Simulation summary

With r2SCAN+rVV10, we obtain for a free-standing (010) film of 10 cation layers cut from β (C2/m) Ga2O3 (indexed on a 12.2 × 3.0 × 5.8 Å cell, with 2 H2O taken up on each face per 69 Å² cell) (remark: not checked against measurements; sensitive to the arrangement of H) an average cation Bader charge in cation layer 1 (counted from the surface with the higher vacuum level) of 1.91 e, an average cation Bader charge in cation layer 2 (counted from the surface with the higher vacuum level) of 1.92 e, an average cation Bader charge in cation layer 3 (counted from the surface with the higher vacuum level) of 1.96 e, an average cation Bader charge in cation layer 4 (counted from the surface with the higher vacuum level) of 1.95 e, an average cation Bader charge in cation layer 5 (counted from the surface with the higher vacuum level) of 1.96 e and an average cation Bader charge in cation layer 6 (counted from the surface with the higher vacuum level) of 1.96 e.
With DFT-r2SCAN, we obtain for an I substitutional on As in cubic boron arsenide (F-43m, #216) (remark: this charge state isn't settled) a Bader charge of the I atom in charge state 0 of 0.00 e.
With DFT-r2SCAN, we obtain for a Ga atom (bonded to 4 O; 3.48 Å from the defect) at an O vacancy (charge +2; the missing O was bonded to 3 Ga; nearest metals Ga at 2.2 Å, Ga at 2.2 Å, Ga at 2.8 Å, Ga at 2.9 Å and Ga at 3.5 Å) in amorphous In-Ga-O with In:Ga = 1:1 (remark: not checked against measurements; a learned potential made the glass; without the cell's charged background, about 0.2 eV higher per unit of positive charge; with the core hole its sign may differ) an initial-state Ga 1s binding energy relative to the average for gallium in the defect-free film of 0.05 eV and a defect-induced initial-state shift in the Ga 1s binding energy of the same atom of 0.10 eV.
Calculations on the etch step (*O)SiF3 + Cl2(g) → *OCl + SiClF3(g) (Cl2 breaking the last Si-O back bond; once the site has reacted with 2 HF) on non-crystalline SiO2 with 4.1 F atoms per square nanometre (site with one Si atom initially bonded to three F (1.56, 1.57, 1.57 Å) and one O (1.60 Å), 1.45 nm² surface cell) with transition-state theory on ωB97M-V//r2SCAN+rVV10 with a CCSD(T) cluster correction (remark: r2SCAN+rVV10 missed its lab check on barriers; a lower path may exist; one patch of a glass that a learned potential made; one site of one small amorphous model; the surface is metastable, as it has a lower form) yield a log10(rate/s⁻¹) per free site, from the gas at 1 Torr and 25 °C of -55.6, a log10(rate/s⁻¹) per free site, from the gas at 1 Torr and 250 °C of -31.0, a log10(rate/s⁻¹) per free site, from the gas at 1 Torr and 600 °C of -17.8, a base-10 logarithm of the forward rate constant in s⁻¹ at 25 °C, with the adsorbed state as the initial state of -49.4 and a base-10 logarithm of the forward rate constant in s⁻¹ at 250 °C, with the adsorbed state as the initial state of -23.5.
Calculations on Se on As's site in In3AlAs4 (P-43m) (an ordered alloy) with DFT-HSE06 (remark: this method missed its lab check) yield a most positive stable charge state of 1 e and a lowest stable charge state q of 0.00 e.
With LAK on r2SCAN geometries, we obtain for an O atom (bonded to 2 In, 1 Ga and 1 Zn; 3.21 Å from the defect) at interstitial H (charge -1; as a hydroxyl; nearest metals Zn at 2.6 Å, In at 2.8 Å, Ga at 2.8 Å, In at 2.8 Å and Zn at 2.9 Å) in amorphous In-Ga-Zn-O (In:Ga:Zn = 3:1:2) (remark: such values missed their lab check; a learned potential made the glass; it may ionize in a larger cell; metals trap two of the electrons, and in HSE06 such forms are almost never as stable as charge +1) a NQCC C_Q for ¹⁷O of 3.42 MHz.
With transition-state theory with Eckart tunneling on PBE0-D3(BJ)//ωB97X-D3(BJ), we obtain for the gas-phase ligand exchange NiCp(NO) + AlCl3 → NiCl(NO) + AlCpCl2 (remark: not checked against measurements; in ωB97M-V at 300 °C it's limited by the products' separation, so only an upper bound; spin-contaminated; one step's saddle wasn't found in DFT; overstated, as the saddle lies below the reactants) a log10 of the bimolecular rate constant in cm³/(molecule·s) at 100 °C (high-pressure limit) of -19.9, a log10 of the bimolecular rate constant in cm³/(molecule·s) at 200 °C (high-pressure limit) of -17.4, a log10 of the bimolecular rate constant in cm³/(molecule·s) at 300 °C (high-pressure limit) of -15.8 and a log10 of the bimolecular rate constant in cm³/(molecule·s) at 400 °C (high-pressure limit) of -14.6.
Calculations on an interstitial F atom adjacent to a Si substitutional on Zr in monoclinic zirconia (P21/c, #14) (charge -1, C1 symmetry, local vibrational mode: the 2nd highest of 4, mainly a stretch of O-Si) with DFT-r2SCAN (remark: its lab check passed, but had no case like this) yield a harmonic vibrational frequency shift on substituting ³⁰Si for the defect's ²⁸Si of -13.0 1/cm and a ¹⁶O → ¹⁸O isotope shift of the harmonic frequency for an O atom 1.59 Å from the defect Si atom of -23.2 1/cm.
Calculations on a Zn atom (bonded to 5 O at 2.01 to 2.17 Å) in amorphous Ga-Zn-O with Ga:Zn = 5:1 (melt-quench model no. 4, without defects) with LAK on r2SCAN geometries (remark: such values missed their lab check; a learned potential made the glass) yield a nuclear quadrupole coupling constant C_Q of ⁶⁷Zn of 15.2 MHz.
Calculations on the band of the antisymmetric deformation of CH3 bonded to Al and Hf (the lower in wavenumber of 2 such; one mode per cell) at the reacting site after the step O-H* + AlMe3 → O-AlMe2* + CH4 on hydroxylated (-111) face of monoclinic-phase HfO2 with singly coordinated OH at 2.3 nm⁻² and bridging OH at 2.3 nm⁻² (cell area 1.3 nm²) with DFT-PBEsol (remark: not checked against measurements; the product may have lower forms) yield a surface-normal component of the infrared intensity per cell of 0.0 km/mol.
Calculations on a single C atom inserted into amorphous Al60Ti40 (ensemble average over cells, tunneling effects ignored) with RPBE + harmonic transition-state theory on rescaled r2SCAN geometries and vibrations (remark: not checked against measurements; for H in metallic glasses such barriers are mostly above the measured ones; a learned potential made the glass; may be off by several orders of magnitude) yield a log₁₀ D (D in m²/s) at 25 °C of -37.8, a log₁₀ D (D in m²/s) at 100 °C of -31.5 and a log₁₀ D (D in m²/s) at 400 °C of -20.4.
Calculations on La on Si's site with added H near the interface of nitrided SiO2 on the polar faces of 4H-SiC (2.9 Å into the 4H-SiC from interface 1, the Si face, (0001), of 4H-SiC against nitrided SiO2) with HISS (remark: one site in one model; not checked against measurements) yield an energy change on passivation with the atomic chemical potential set by H2 molecules and the Fermi level at the center of the 4H-SiC bandgap (negative if energy is released) of 0.64 eV.
With DFT-r2SCAN, we obtain for an O atom (bonded to 1 In and 2 Ga; 2.74 Å from the defect) at an O vacancy holding one H (charge -1; as H on metal; the missing O was bonded to 3 Ga; nearest metals Ga at 1.9 Å, Ga at 2.2 Å, Ga at 2.5 Å, Ga at 2.5 Å and Ga at 2.9 Å) in amorphous In-Ga-O with In:Ga = 1:2 (remark: such values missed their lab check; a learned potential made the glass; metals trap two of the electrons, and in HSE06 such forms are almost never as stable as charge +1; includes a lasting rearrangement of the glass) a NQCC C_Q for ¹⁷O of 5.25 MHz and an electric field gradient asymmetry parameter of 0.66.
Calculations on the reaction O-H* + O-Mg(EtCp)* → (O)2Mg* + EtCpH (later ligand exchange; following O-H* + Mg(EtCp)2 → O-Mg(EtCp)* + EtCpH; the grafted Mg is bonded to one O and two OH of the surface) on hydroxylated MgO(111), with 13.1 bridging OH per nm² (0.91 nm² supercell) with RPBE//r2SCAN+rVV10 (remark: not checked against measurements) yield an energy of reaction including desorption of the gaseous product of 1.63 eV.
With r2SCAN+rVV10, we obtain for ZrO2:(La,Nb) in the polar Pca2₁ phase, on 6.25% and 6.25% of cation sites respectively (biaxially strained (0%) (001) film, single Zr28La2Nb2O64 SQS, coherent polarization reversal, O-crossing path through Pbcm (cation planes traversed)) (remark: this method missed its lab check; real films switch at far lower fields) a forward-switching intrinsic E_c, from the steepest gradient of the energy–polarization path of 13.2 MV/cm and a homogeneous-switching coercive field from the path's steepest slope, backward of 12.9 MV/cm.
With r2SCAN+rVV10//rev-vdW-DF2, we obtain for HCOOH* dissociation to HCOO* and H* on the Ir(211) surface at a Cp precoverage of 1.6 nm⁻² (surface cell area 1.82 nm²) (remark: the same calculation in rev-vdW-DF2 missed its lab check on clean surfaces' barriers; any barrier to entering the layer is left out) an E_TS − E(gas-phase reactant) of -1.12 eV.
With HSE06 on r2SCAN geometries, we obtain for W_Si at the 90° Shockley partial in silicon (Si) (Fd-3m, #227) (Burgers vector 1/6⟨112⟩, line along ⟨110⟩, glide plane (111), core structure: glide set, with the double-period reconstruction, one defect per 15.4 Å of line) (remark: the same calculation in r2SCAN missed its lab check) a binding energy to the dislocation (positive = attractive) for a mid-gap Fermi level, charge state -1 at the core and 0 in the bulk of 0.88 eV, a binding energy to the dislocation in charge state 0 (positive = attractive) of 0.84 eV and a binding energy to the dislocation in charge state -1 (positive = attractive) of 1.41 eV.
Calculations on BaTiO3 (perovskite, 8 f.u. cell, 3 Nd in place of Ba, 3 Al in place of Ti) (single SQS cell clamped at its stress-free shape and volume, P1 space group, pseudocubic setting with a ≤ b ≤ c, one domain, T = 0 K) with DFT-PBEsol (remark: the same calculation in r2SCAN+rVV10 missed its lab check; a very soft mode makes the permittivity uncertain along one axis; functionals disagree over twofold along one direction; the cell is polar, so this may be a frozen ferroelectric's response) yield a mean zero-frequency dielectric permittivity ε(0) of 204, an a-axis static dielectric constant of 63.4, a static permittivity in the b direction of 438 and an ε_c(0) of 111.
With RPBE//r2SCAN+rVV10, we obtain for the etch reaction MnCl2(s) + 2 CH3COOH(g) → Mn(CH3COO)2(g) + 2 HCl(g) of MnCl2 (bulk) (R-3m) (remark: only r2SCAN+rVV10 has a lab check's verdict) an overall reaction energy per removed atom of 1.45 eV.
With LAK on r2SCAN geometries, we obtain for cubic BN (F-43m) doped with C on 6.25% of the N sites (5.3×10²¹ cm⁻³) (non-SOC calculation, ordered array of neutral impurities, host at its undoped r2SCAN lattice constants) (remark: not checked against measurements) a dopant scattering strength for holes 0.47 eV from the band edge at scattering vector 1.23 Å⁻¹, as rms matrix element times cell volume of 79 eV Å³.
With harmonic transition-state theory on r2SCAN+rVV10//rev-vdW-DF2, we obtain for Al(CH3)* → Al* + CH3* on Rh(100) (remark: the same calculation in rev-vdW-DF2 missed its lab check on barriers) a log10 of the forward rate constant in s⁻¹ at 200 °C of 5.8, a log10 of the forward rate constant in s⁻¹ at 300 °C of 6.9, a log10 of the forward rate constant in s⁻¹ at 400 °C of 7.6 and a common logarithm of the rate constant of the back reaction in s⁻¹ per site, at 300 °C and unit coverages of 9.4.
With DFT-r2SCAN, we obtain for an O atom (bonded to 4 In; 3.00 Å from the defect) at interstitial H (charge -1; as a hydroxyl; nearest metals In at 2.7 Å, In at 2.8 Å, Zn at 2.9 Å, In at 3.2 Å and In at 3.3 Å) in amorphous In-Ga-Zn-O (In:Ga:Zn = 10:1:1) (remark: not checked against measurements; a learned potential made the glass; it may ionize in a larger cell; metals trap two of the electrons, and in HSE06 such forms are almost never as stable as charge +1; without the cell's charged background, about 0.2 eV higher per unit of positive charge; with the core hole its sign may differ) an initial-state O 1s binding energy relative to the average for oxygen in the defect-free film of -0.12 eV and a defect-induced initial-state shift in the O 1s binding energy of the same atom of -0.26 eV.
Calculations on an ordered monolayer of the amine C10H6F17N (R-NH2 → RNH2*, R = 1H,1H,2H,2H-perfluorodecyl) on bare hexagonal La2O3(0001) with optB88-vdW on rev-vdW-DF2 geometries (remark: this kind of calculation missed its lab check) yield a grafting density σ with minimum energy per molecule (σ = 2.49, 2.99 or 3.74) of 2.99 molecules/nm².
With DFT-r2SCAN, we obtain for an O atom (bonded to 3 Ga and 1 Zn; to 2 Ga and 1 Zn without the defect; 3.70 Å from the defect) at an O vacancy (charge +2; the missing O was bonded to 2 In, 1 Ga and 1 Zn; nearest metals In at 2.0 Å, Zn at 2.0 Å, In at 2.4 Å, Ga at 2.6 Å and Ga at 3.6 Å) in amorphous In-Ga-Zn-O (In:Ga:Zn = 2:3:1) (remark: not checked against measurements; a learned potential made the glass; without the cell's charged background, about 0.2 eV higher per unit of positive charge; with the core hole its sign may differ) an initial-state O 1s binding energy relative to the average for oxygen in the defect-free film of 0.13 eV and a defect-induced initial-state shift in the O 1s binding energy of the same atom of 0.03 eV.
Calculations on the reaction MoH2Cp2(g) + 1/3 NH3(g) → Mo(s) + 1/4 CH2CHCCH(g) + 3 CH3CCH(g) + 1/6 N2(g) with ωB97M-V with measured sublimation enthalpies (remark: this method missed its lab check) yield a change in enthalpy on reaction, ΔH, at 298 K of 3.68 eV.
With DFT-r2SCAN, we obtain for Ca/Ta co-substituted ZrO2 (monoclinic, P21/c) with cation fractions of 6.25% and 12.5%, respectively (fully relaxed, single Zr26Ta4Ca2O64 SQS) a tr(ε^S)/3 (static, relative) of 20.8, a lowest principal static κ at fixed strain of 16.8, an intermediate principal value of the clamped static dielectric tensor of 21.7 and a highest principal static k value at fixed strain of 23.8.
With rev-vdW-DF2, we obtain for solid Cr(C15H39N4Si3) (C15H39N4Si3 has SMILES C[Si](C)(C)[N-]CCN(CC[N-][Si](C)(C)C)CC[N-][Si](C)(C)C) (crystal of discrete molecules packed in P21/c, 4 f.u. in the primitive cell) (remark: this method missed its lab check on differences between like compounds; this functional's sublimation energies depend on the pseudopotentials) an energy of sublimation in the static-lattice approximation of 118.7 kJ mol⁻¹, a molar enthalpy of sublimation at T = 298 K, taken as the electronic sublimation energy minus 2RT of 113.7 kJ mol⁻¹, an intermolecular cohesive energy (molecules fixed in their crystal conformation) of 130.5 kJ mol⁻¹ and an energy change on relaxing an isolated molecule from its crystal geometry of -11.8 kJ mol⁻¹.
With HSE06 on r2SCAN geometries, we obtain for an In atom (neighbours O at 2.10, 2.13, 2.18, 2.23 and 2.39 Å; nearest metal In at 3.17 Å; 2.09 Å from the defect) at an O vacancy holding one H (charge 0; as H on metal; the missing O was bonded to 2 In and 1 Zn; nearest metals In at 1.9 Å, In at 2.1 Å, Zn at 2.1 Å, Ga at 3.3 Å and Zn at 3.4 Å) in amorphous InGaZnO4 (cooled at 3 K/ps) (remark: not checked against measurements; a learned potential made the glass; it may ionize in a larger cell; this method's Ga and In couplings were 30 to 70% too small in two measured radicals; the isotropic part lacks core polarization; this form is never the stable one in HSE06) an isotropic part of the ¹¹⁵In hyperfine tensor of 1659 MHz, a smallest-magnitude principal value of the ¹¹⁵In hyperfine tensor of 1626 MHz, a principal ¹¹⁵In hyperfine coupling constant of intermediate magnitude of 1628 MHz and a largest-magnitude principal value of the ¹¹⁵In hyperfine tensor of 1723 MHz.
With r2SCAN+rVV10, we obtain for the reaction O-H* + O-Sn(OH)3* → (O)2Sn(OH)2* + H2O (condensation; following O-H* + SnCl4 → O-SnCl3* + HCl and then O-SnCl3* + H2O → O-SnCl2(OH)* + HCl and then O-SnCl2(OH)* + H2O → O-SnCl(OH)2* + HCl and then O-SnCl(OH)2* + H2O → O-Sn(OH)3* + HCl; the grafted Sn is bonded to one O and one OH of the surface) on hydroxylated rutile SnO2(110) with 4.7 terminal OH and 4.7 bridging OH per nm² (1.29 nm² surface cell) (remark: sensitive to the slab's thickness) a q_Bader of the reacting Sn atom at the TS of 2.54 e and a q_Bader of the reacting H atom at the TS of 0.66 e.
With HSE06 on r2SCAN+rVV10 geometries, we obtain for antipolar orthorhombic (Pbca) HfO2 with Al on 12.5% of the cation sites and Mo on 6.25% of the cation sites (stress-free, one quasi-random Hf26Al4Mo2O64 cell) (remark: not checked against measurements) a highest occupied electronic level measured from that of the polar Pca2_1 structure, with energies lined up at the anions of 0.03 eV and a CBM position referenced to the CBM of the polar Pca21 phase, using anion alignment of 0.09 eV.
With DD-r2SCAN, we obtain for a vanadium substitutional on Al in aluminum arsenide (AlAs) (most stable geometry for each charge state) (remark: not checked against measurements) an acceptor level (0/-) above E_v of 1.78 eV, a pressure derivative of the (0/-1) level position above the valence-band maximum of 23 meV/GPa and a rate of change with pressure of E_C − E_T for the (0/-1) level of -41 meV/GPa.
With DFT-r2SCAN, we obtain for a C substitutional on O in α-alumina (R-3c, #167) (spin state with total moment 1 μB for defect charge +3 and 0 μB for defect charge +2) (remark: it has rearranged away from the named sites; this method missed its lab check) a triple donor level (3+/2+) above E_v of 1.54 eV and a triple donor level (3+/2+) below E_c of 5.61 eV.